{"formula": "tetragonal CdK₂SiTe₄", "sg": "I4̄2m, tetragonal", "xc": "DFT (PBEsol)", "isotropic shear modulus μ (Hill approximation) [GPa]": 10.29, "aggregate Young's modulus Y (VRH) [GPa]": 26.29, "single-crystal elastic constant C11 [GPa]": 31.77, "single-crystal elastic constant C12 [GPa]": 13.16, "single-crystal elastic constant C13 [GPa]": 9.26}
{"formula": "Nb2CuAl3", "sg": "R-3m", "xc": "MACE-MPA-0 (machine-learned potential)", "isotropic shear modulus μ (Hill approximation) [GPa]": 90.12, "aggregate Young's modulus Y (VRH) [GPa]": 224.0, "single-crystal elastic constant C11 [GPa]": 270.5, "single-crystal elastic constant C12 [GPa]": 77.45, "single-crystal elastic constant C13 [GPa]": 86.75, "single-crystal elastic constant C33 [GPa]": 263.9}